compound & symmetry & system & theory & density of states N(E) averaged over approximately E$_{F}$ ± 0.4 eV [states/eV per atom] \\
\hline
Ag$_{3}$AuY$_{4}$ & P4/mmm & neutral Y$_{Au}$, 32-atom cell & DFT-r2SCAN & 0.831 \\
GaZnAg$_{2}$Ca$_{4}$ & R$\bar{3}$m & Li$_{Ag}$, 1 in 8 & DFT-HSE06 & 0.519 \\